According to HSE06, on the structure from r2SCAN+rVV10, CsSb₂S₄ (space group P1̄, triclinic) has an electronic permittivity in HSE06 of 6.64.

According to r2SCAN, at 300 K with vibrations, LiTa₃B₈ (space group P6/mmm, hexagonal) has a volume at 300 K with vibrations by r2SCAN of 9.31 Å³ per atom.

At the r2SCAN+rVV10 level, MgCdSn₂P₄ (space group I4̄, tetragonal) shows a lattice thermal conductivity along a at 300 K by the Boltzmann equation in r2SCAN of 14.52 W/(m K), a lattice thermal conductivity along b at 300 K by the Boltzmann equation in r2SCAN of 14.52 W/(m K), a lattice thermal conductivity along c at 300 K by the Boltzmann equation in r2SCAN of 14.65 W/(m K), a free path beyond which half of the heat is carried at 300 K by the Boltzmann equation in r2SCAN of 310.0 nm, a mean lattice thermal conductivity with one isotope of each element at 300 K by the Boltzmann equation in r2SCAN of 15.34 W/(m K) and a share of the heat-carrying phonons' scattering that is by four-phonon collisions in r2SCAN with dispersion forces at 300 K of 14.7 %.

At the Slack's formula on r2SCAN's elastic constants level, Zn2TiO4 (space group P4322) shows a lattice thermal conductivity at 300 K by Slack's formula of 2.96 W/(m K).

At the HSE level, CuHg₂GaS₄ (space group I4̄2m, tetragonal) shows a calculated band gap of 1.06 eV.

According to r²SCAN, corundum-type In₂O₃ (space group R3̄c, rhombohedral) has a largest acousto-optic figure of merit for longitudinal sound of 4.35 10⁻¹⁵ s³/kg, a largest Brillouin figure n⁷p²/ρv of 168.3 10⁻⁹ m² s/kg, a change of the mean refractive index with pressure of -4.96 10⁻³ per GPa and a largest stress-optic coefficient of 4.46 per TPa.

According to r2SCAN+rVV10, BeAs2 (space group I4122) has a lattice thermal conductivity in its best direction at 300 K by the Boltzmann equation in r2SCAN of 11.71 W/(m K).

According to HSE, Bi₂MnScO₆ (space group P2₁/c, monoclinic) has a calculated least direct gap of 2.68 eV.

At the an index that was given by hand level, Hf3IrCu2 (space group P-3m1) (gap: HSE06) (remark: with an index that was given by hand) shows a mask's difference in best focus between two pitches of 12.2 nm, a thickness for an optical density of 3 at 193 nm of 37 nm, a contrast of the mask's dense lines of 97.3 %, a film's refractive index n at 193 nm of 4.90 and a film's extinction coefficient k at 193 nm of 2.51.

At the r²SCAN level, ε-NiIn (space group P6/mmm) shows a spin polarisation of the current, negative for the minority spin of 0.00 %, a lowest plasma frequency of any direction of 2.96 eV, a highest plasma frequency of any direction of 7.88 eV, a resistivity times mean free path of 13.3 10⁻¹⁶ Ω m², a resistivity times mean free path, along the best axis of 6.1 10⁻¹⁶ Ω m² and a resistivity times mean free path, along the worst axis of 33.0 10⁻¹⁶ Ω m².

At the optB86b-vdW level, Y₃Mg₂Ru (space group Cmmm, orthorhombic) shows a formation energy of -0.21 eV per atom.

At the AMSET (on r2SCAN's bands) level, Ba₂InSbO₆ (space group Fm3̄m, cubic) shows a mobility of electrons in the photodiode of 141.2 cm²/(V s) and a mobility of holes in the photodiode of 4.8 cm²/(V s).

At the r2SCAN+rVV10 level, Mn₂Pd₅Sn (space group Pbam, orthorhombic) shows a volume of 15.3 Å³ per atom.

According to r²SCAN, Rh2O3 (space group R-3c) has a bulk modulus of 251 GPa.

According to HSE, Mg6GeO8 (space group Fm-3m) has a volume of 9.8 Å³ per atom.

According to GGA-PBEsol, the Li₂PdIn(110) surface (space group F4̄3m, cubic) has a work function of 3.92 eV.